Computed values

aqueous oxidation of the Si-Si bond of Si(OH)-Si under the dimer of a nine-atom cage cut from Si(100) and capped with H (a cluster model of silicon) by peracetic acid, multistep oxidation in 1 M etchant with 3 extra explicit solvent waters | ωB97M-V/C-PCM//B3LYP-D4 (remark: this method missed its lab check) | Gibbs energy of the reactant complex relative to the separated reactants (25 °C) 21.1 kJ/mol | Gibbs energy of the first transition state relative to the separated reactants (Si-O forms and 2 H transfers, 25 °C) 91.4 kJ/mol | Gibbs energy of the intermediate relative to the separated reactants (adduct, 25 °C) 81.0 kJ/mol | Gibbs energy of the second transition state relative to the separated reactants (Si-O forms, Si-Si breaks and O-O breaks, 25 °C) 86.9 kJ/mol | Gibbs energy of the product complex relative to the separated reactants (25 °C) -495.1 kJ/mol
(Be, O)-codoped rock-salt AlN with 8.33% of the cations replaced by Be and 8.33% of the anions by O, fully relaxed, single Al$_{44}$Be$_4$N$_{44}$O$_4$ SQS | r2SCAN+rVV10 (remark: this method missed its lab check) | energy relative to the wurtzite phase 307.0 meV per formula unit
wurtzite AlN with O on 6.25% of the anion sites and compensating vacancies on 2.08% of the cation sites, (0001) film at 0% biaxial strain, Al47N45O3 cell | r2SCAN+rVV10 | mean Born effective charge of Al (perpendicular to c) 2.53 e | mean Born effective charge of Al (along c) 2.68 e | mean Born effective charge of N (perpendicular to c) -2.51 e | mean Born effective charge of N (along c) -2.63 e | mean Born effective charge of O (perpendicular to c) -1.99 e | mean Born effective charge of O (along c) -2.54 e
rearranged form of bare C54-TiSi2(001), after adsorbing 3.8 H per nm², surface area of 1.57 nm² per cell | RPBE//r2SCAN+rVV10 | work function 4.11 eV | change in work function from the unmodified surface -0.19 eV
monolayer SnS in the SnS-type structure, at +4% strain along the zigzag axis with the other axis held, in a form with no polar shift, on the polar form's lattice | r²SCAN (remark: not checked against measurements) | energy relative to the polar form 239.25 meV per 4-atom cell
Σ7 (21-30)[0001] symmetric tilt grain boundary in hcp Hf | r²SCAN (remark: not checked against measurements) | work of cleaving the perfect crystal on the boundary's planes 4.10 J/m²
unpassivated silicon (100) in the p(2×2) tilted-dimer structure, C atom (bonded to 2 H, C and S) of intact adsorbed BuSH, areal coverage of 0.85 per square nanometer | r2SCAN on r2SCAN+rVV10 geometries (remark: less sure, as electrons probably drifted into a level that the hole pulls down) | Bader charge of C (with the core hole, counting its charge) -1.09 e | adsorbate's gain of Bader electrons with the core hole (which overstates the charge transfer) 0.32
Sn on In's site beside a vacancy of Se in free-standing monolayer InSe | rev-vdW-DF2 (remark: a lower bound, as the guest's own compounds aren't counted; not checked against measurements) | formation energy when neutral (In-rich, with Sn from α-Sn) 1.58 eV | formation energy when neutral (Se-rich, with Sn from α-Sn) 1.58 eV
β-phase Si$_3$N$_4$ (0001) facet with areal densities [Si-H] = 6.0 nm⁻² and [NH] = 6.0 nm⁻², aniline adsorbed, in-plane cell area 1.50 nm², pressure of the gas 10 Pa | transition-state theory on HSE06-D3(BJ)//r2SCAN+rVV10 (remark: not checked against measurements) | log10 of the equilibrium fractional coverage by the intact molecule, ignoring reactions (250 °C) -6.4
3C-silicon carbide, C self-interstitial, 3C polytype, charge 0, spin 1, about D2d symmetry, nucleus: Si with 4 C at 1.88 to 1.90 Å, 3.05 Å from the atom with the most spin, mean of 4 alike | PBEsol on HSE06 geometries (remark: not a gapped ground state in this method; the isotropic part lacks core polarization) | isotropic ²⁹Si hyperfine coupling a -4.20 MHz | axial ²⁹Si hyperfine coupling b (A∥ = a + 2b) -0.33 MHz
the gas-phase protolysis Ni(acac)2 + CH3OH → Ni(CH3O)(acac) + Hacac, Hacac: acetylacetone (enol), acac: acetylacetonate | PW6B95-D3(BJ)//ωB97X-D3(BJ) (remark: the same calculation in ωB97M-V missed its lab check on transition metals' reaction enthalpies; a ground state's spin is unsure) | reaction enthalpy at 298 K 101.6 kJ/mol
interstitial H in amorphous Ga-Zn oxide (Ga:Zn = 1:1), 162-atom sample no. 1 | DD-PBE0 (remark: a learned potential made the glass; the activation energy is too high, to judge by measurements) | long-range migration barrier from the deepest site (charge +1) 1.42 eV
α-quartz silica [P3$_2$21, no. 154], Nb on the Si site, total magnetic moment 1 μB for q = 0 and 2 μB for q = -1 | r2SCAN + one-dimensional multiphonon theory with HSE06 coupling (remark: from an extrapolated curve; other routes probably dominate; such values missed their lab check badly, and real capture can be far faster) | direct multiphonon capture cross-section at 300 K (electron capture at charge 0) 1.3e-19 cm²
a-InGaZnO$_4$, reaction Ga-O + H2 → Ga-H + H-O of one molecule with one Ga-O bond, at one 2.11 Å bond picked as typical, with the attacked Ga bonded to 5 O, and the leaving O to 1 Zn, 2 In and 1 Ga at angles of 98°, 110° and 139° to the bond | PBE0-D3(BJ) on r2SCAN+rVV10 geometries (remark: a learned potential made the glass; reducing the cations instead may be far more favourable) | theoretical gap of the cell at Γ (at the transition state) 3.42 eV | theoretical gap of the cell at Γ (in the product) 2.52 eV
strained Si$_{0.25}$Ge$_{0.75}$(001)-(2×1):H, lattice-matched in plane to Si (strain −3.0%), reaction H* + H* → H2(g) (recombinative desorption) at the two atoms of one dimer (Si-H and Si-H), A = 2.36 nm² per surface cell | transition-state theory on RPBE//r2SCAN+rVV10 (remark: r2SCAN+rVV10 missed its lab check on barriers; one random arrangement of the alloy) | log10 of the rate constant of crossing the barrier in s⁻¹ (300 °C) -7.7 | log10 of the rate constant of crossing the barrier in s⁻¹ (400 °C) -4.5 | log10 of the rate constant of crossing the barrier in s⁻¹ (500 °C) -2.2
aqueous species Fe(C$_6$H$_5$O$_7$)(OH)(H$_2$O)$_2$⁻, octahedral, sextet, ligand bound by 1 alcohol O and 2 carboxyl O, protonated at carboxyl O; ligand, in any protonation state: citrate | ωB97M-V/SMD//B3LYP-D4 with no outer waters | HOMO energy -9.494 eV | LUMO energy (may be a diffuse state) -0.483 eV | continuum solvation energy -389.5 kJ/mol | dipole moment (about the center of mass) 20.02 D
rutile TiO$_2$, (110) film clamped to the lattice of RuO2, space group Cmm2, the ideal rutile cell's axes a ≤ b | PBEsol on r2SCAN+rVV10 geometries (remark: not checked against measurements) | mean Born effective charge of Ti along a 6.39 e | mean Born effective charge of Ti along b 6.39 e | mean Born effective charge of Ti along c 6.74 e | mean Born effective charge of O along a -3.19 e | mean Born effective charge of O along b -3.19 e | mean Born effective charge of O along c -3.37 e
Σ43 (335)[1-10] symmetric tilt grain boundary in CsCl-type IrAl | PBEsol (remark: not checked against measurements) | grain boundary energy 1.405 J/m²
elementary step *MoOCl$_3$ + *AlH$_3$ → *AlH$_3$Cl + *MoOCl$_2$ on the Mo(110) surface | harmonic transition-state theory on RPBE//rev-vdW-DF2 (remark: only an estimate, as no saddle converged; further bonds break past the saddle) | log10 of the forward rate constant in s⁻¹ (200 °C, per site at unit coverages) 1.1 | log10 of the forward rate constant in s⁻¹ (300 °C, per site at unit coverages) 3.0 | log10 of the forward rate constant in s⁻¹ (400 °C, per site at unit coverages) 4.4
zinc-blende ZnTe, As on the Zn site | r2SCAN+rVV10 with HSE06 band edges (remark: spin-orbit coupling matters here, and is left out; a charge may not be stable) | transition level above valence band (+1/0) 1.23 eV | transition level below conduction band (+1/0) 1.09 eV | transition level above valence band (0/-1) 1.43 eV | transition level below conduction band (0/-1) 0.89 eV | transition level above valence band (-1/-3) 2.18 eV | transition level below conduction band (-1/-3) 0.14 eV; vs experimental value: ZnTe (F-43m): defect level above the valence band 0.079 eV (for As, acceptor)
aqueous-phase Si–H bond breaking induced by F⁻ in the Si(SiH$_3$)F$_2$–H cluster representing Si, 1 M etchant, 3 more waters treated explicitly, associative channel | LC-ωPBE-D3(BJ)/SMD//B3LYP-D4 (remark: this method missed its lab check; the change with temperature is unreliable) | log10 of the Eyring rate per bond in s⁻¹ (80 °C, 1 mol/L of etchant) -1.2
α-alumina [R$\bar{3}$c, no. 167], S at an interstitial site, in the energetically most favorable arrangement on its migration route | HSE06 (remark: a rival form or path lies close; not checked against measurements) | lowest principal value of the elastic dipole (positive if it expands the crystal) (charge +2, Fermi level at the valence band top) 25.7 eV | middle principal value of the elastic dipole (positive if it expands the crystal) (charge +2, Fermi level at the valence band top) 25.7 eV | highest principal value of the elastic dipole (positive if it expands the crystal) (charge +2, Fermi level at the valence band top) 43.6 eV
dissociative ionization of gas-phase SnFCl by electron impact to give SnF⁺ + Cl + 2e⁻ | r2SCAN-D4//ωB97X-D3(BJ) (remark: not checked against measurements) | thermochemical threshold energy at 0 K 11.43 eV
gas-phase electron-impact dissociative ionization MoCl$_5$ + e⁻ → Cl⁺ + MoCl$_4$ + 2e⁻ | B2GP-PLYP-D3(BJ)//ωB97X-D3(BJ) (remark: not checked against measurements) | thermochemical threshold energy at 0 K 14.90 eV